{"compound": "LiAgHfSe3", "space_group": "P21/m", "method": "DFT (r2SCAN)", "nearest-neighbour bond length d(Ag–Se) [Å]": 2.54, "nearest-neighbour bond length d(Hf–Se) [Å]": 2.62, "nearest-neighbour bond length d(Li–Se) [Å]": 2.69}